First-principles data

* PbZnS2 [R-3m]: PET-MAD-S 1.6 (machine-learned potential) volume 21.0 Å³ per atom
* ordered EuGa$_{0.5}$Al$_{1.5}$ [No. 166], biaxially strained by -2.25% in the (0001) plane: GGA-PBE largest spin moment on one atom 6.704 μB
* SrIn$_2$Si$_2$ [No. 139]: r²SCAN formation energy -0.13 eV per atom
* ordered AlSe$_{0.75}$S$_{0.25}$, 2D sheet: GGA-PBE ionization potential 5.90 eV